LDA gives VRh [P2/m] a density of states within about 0.2 eV of the Fermi level of 0.716 states/eV per atom. HSE06 predicts that AlBNP [Pmc2₁] ((001) plane strained biaxially by +3%) has a calculated smallest direct gap of 1.367 eV. r²SCAN0 gives ordered Sn₀.₁Ge₀.₃Si₀.₆ [R3m] a volume of 21.9 Å³ per atom. HSE06 predicts that Pt₂Cu [C2/c] has a calculated band gap of 0.00 eV.